Simulation summary

Formula & Symmetry & Functional & Result \\
\hline
CdBrCl & No. 160 & r2SCAN+rVV10 & hole mass (in the ab plane) 2.0 m_e; hole mass (along c) 10 m_e \\
Y3Sn2Si2 & No. 12 & r2SCAN & absorption of a small sphere in water (400 to 700 nm) 14 μm²/μm³; absorption of a small sphere in water (700 to 1350 nm) 5.8 μm²/μm³ \\
Mn2Sn3O8 & No. 12 & HSE06 & calculated least direct gap 2.13 eV; calculated band gap with spin-orbit coupling 2.13 eV \\
ZrNi2B2 & I4/mmm & r2SCAN & wavelength (dip in reflectance) 400 nm; reflectance (dip in reflectance) 40 % \\
Ti3O5F & No. 2 & r2SCAN+U & Curie temperature 5.4 K; mean field temperature 12 K; Curie Weiss temperature 12 K; magnon bandwidth 13 meV; spin wave stiffness 10 meV Å²; exchange stiffness 0.04 pJ/m \\
Hg2ZnS3 & P3m1 & r2SCAN & electron effective mass 0.07 m_e \\
Ni2MnAl & P4/mmm & r2SCAN & field gradient Vzz (Ni) 2.77 ×10²¹ V/m²; field gradient's asymmetry (Ni) 0.00; quadrupole coupling size (Ni) 10.9 MHz; highest NQR line (Ni) 5.43 MHz; field gradient Vzz (Mn) -2.27 ×10²¹ V/m²; field gradient's asymmetry (Mn) 0.00 \\
Zr3Ti3NiAs2 & P-62m & r2SCAN & quadrupole coupling size (Ti) 10.0 MHz; highest NQR line (Ti) 2.01 MHz; field gradient Vzz (Ni) 4.59 ×10²¹ V/m²; field gradient's asymmetry (Ni) 0.00; quadrupole coupling size (Ni) 18.0 MHz; highest NQR line (Ni) 8.99 MHz \\
ZnMnF5 & No. 15 & r2SCAN+U & hole mass (at 2° from c) 8.7 m_e; hole mass (along b) 9.5 m_e \\
ScRhPtCu & No. 47 & r2SCAN & reflectance (450 nm) 58 %; reflectance (550 nm) 57 %; reflectance (633 nm) 57 %; reflectance (650 nm) 58 % \\
ZrPt9In2 & P4/mmm & r2SCAN & mean Bader basin volume (Zr) 11.3 Å³; mean Bader basin volume (Pt) 17.5 Å³; mean Bader basin volume (In) 12.9 Å³ \\
PuRuAsH2 & No. 63 & r2SCAN & mean Bader charge (Pu) 1.54 e; mean Bader charge (Ru) 0.06 e; mean Bader charge (As) -0.67 e; mean Bader charge (H) -0.46 e \\